Simulation summary

| Compound | System | Functional | Remark | Length of the Ni–N bond in the adsorbed state [Å] | Length of the N–O bond in the adsorbed state [Å] |
|---|---|---|---|---|---|
| NiCp(NO) adsorbed on Ni/Si-terminated NiSi(111) precovered with 5.2 CH3 per nm² | supercell area of 1.16 nm² | rev-vdW-DF2 | the layer rearranges into a higher form than its reference, and a lower one may exist; an adsorbed state may be short-lived | 1.96 | 1.45 |